Calculated properties

Cd2STe [R3m], (11-20) face, 4.4 Å thick layer / PBE0@PBE / calculated smallest direct gap 3.514 eV